Calculations on atomic H adsorbed on bare tetragonal W2N(001), of the β-Mo2N type (coverage 0.68 per nm²) with rev-vdW-DF2 (remark: the surface is metastable, as it has a lower form) yield a shortest bond from adsorbate H to surface W of 1.75 Å.

Calculations on H2 on clean W(110) (coverage 0.88 per nm², intact) with vdW-DF2 (remark: partly dissociated, with a bond stretched by over 18%; at best metastable, as a reacted form is lower in r2SCAN+rVV10) yield a shortest bond from adsorbate H to surface W of 2.01 Å.